Simulation summary

- As3 In4 K4 P1 (P1): r2SCAN+SOC m<sub>h</sub>* (harmonic average over directions) 0.824 m0
- Br1 Ir1 Te1 (C2/m): r2SCAN+D3(BJ) m<sub>h</sub>* (harmonic average over directions) 0.887 m0
- pyrochlore-type In<sub>2</sub>Si<sub>2</sub>O<sub>7</sub>, biaxial ε<sub>∥</sub> = +2%, (001) plane: GAM m<sub>h</sub>* (harmonic average over directions) 1.715 m0, strain energy per atom 9.695 meV per atom, ⟨σ<sub>∥</sub>⟩ (tension positive) 8.160 GPa
- RbClF (I4/mmm): HSE06 (remark: doubtful) m<sub>h</sub>* (harmonic average over directions) 3.843 m0
- As3 Rh4 Sb1 Zr4 (P-43m), [001] axis strained uniaxially by -2.25%: PBEsol m<sub>h</sub>* (harmonic average over directions) 0.373 m0, strain energy per atom 4.661 meV per atom, σ<sub>uniaxial</sub> (tensile > 0) -3.508 GPa
- Mg4SSe3 (Amm2), +2.4% biaxial strain in the (001) plane: mTASK m<sub>h</sub>* (harmonic average over directions) 0.802 m0
- Cs1 H2 O8 P2 Sc1 (P2<sub>1</sub>/c), [100] axis strained uniaxially by +1.5%: vdW-DF-C09 (remark: doubtful) m<sub>h</sub>* (harmonic average over directions) 3.422 m0
- Co1 F6 Mn1 (R-3): HSE06 (remark: doubtful) m<sub>h</sub>* (harmonic average over directions) 3.859 m0
- CB4Cl6O (R3m), +1.5% shear strain between [11-20] and [0001]: TASK (remark: doubtful) m<sub>h</sub>* (harmonic average over directions) 5.333 m0
- B6 N1 P5 (Pmm2), biaxial ε<sub>∥</sub> = -3%, (001) plane: PBEsol m<sub>h</sub>* (harmonic average over directions) 0.334 m0, median photon energy of the optical transitions 6.254 eV, strain energy per atom 26.36 meV per atom, ⟨σ<sub>∥</sub>⟩ (tension positive) -13.82 GPa
- Cd1 Ge1 O4 Rb2 (I-4): rMGGAC (remark: doubtful) m<sub>h</sub>* (harmonic average over directions) 4.111 m0
- Ba2 Hf1 O1 S3 (Immm): r²SCAN m<sub>h</sub>* (harmonic average over directions) 0.663 m0